DFT results

## glassy InGaZnO4, O atom (bonded to 1 In and 3 Zn; 3.26 Å from the defect) at interstitial H (charge -1; as H on metal; nearest metals In at 1.9 Å, Ga at 2.0 Å, Zn at 2.6 Å, Ga at 3.1 Å and Zn at 3.4 Å)
r2SCAN results
remark: not checked against measurements; a learned potential made the glass; usually not the lowest form at this charge; without the cell's charged background, about 0.2 eV higher per unit of positive charge; with the core hole its sign may differ
O 1s XPS binding energy shift (initial-state approximation) referenced to the mean of all O sites in the defect-free film: 0.04 eV
defect-induced initial-state shift in the O 1s binding energy of the same atom: -0.04 eV